| Formula | Space group | Theory | Remark | Energy of oxygen adsorption with the revised Perdew–Burke–Ernzerhof (RPBE) functional [eV] | RPBE-calculated adsorption energy E_ads for CO [eV] | O adsorption energy minus CO adsorption energy (RPBE) [eV] |
|---|---|---|---|---|---|---|
| cubic CaHg2In(110) surface | Fm-3m, No. 225 | RPBE | relaxed again to a volume 14% larger than its try's | 0.15 | -0.32 | 0.47 |